First-principles data

According to HSE03, a 2D sheet of VSSe (fixed MoSSe cell) has a net spin moment of 0.3 μB per atom.
According to PW91, CrTiN2 (space group P4/mmm) has a net spin moment of 0.6 μB per atom.
At the DFT-PBE level, Hf3CoAu5 (space group R-3) shows a net spin moment of 0.2 μB per atom.
At the DFT-r2SCAN level, CoNiGe (space group P3m1) shows a net spin moment of 0.4 μB per atom.
At the DFT-PBEsol level, TbAg2Ga (space group Fm-3m) shows a net spin moment of 1.5 μB per atom.
According to PBE+U, sodium tetrafluoroferrate (space group P21/c) has a net spin moment of 0.0 μB per atom.
According to DFT-PBE, MnFe2Co (space group C2/m) has a net spin moment of 2.1 μB per atom.
At the revPBE level, MoTa2VO8 (space group Cm) (+1% biaxial strain in the (001) plane, other dimensions held) shows a net spin moment of 0.3 μB per atom.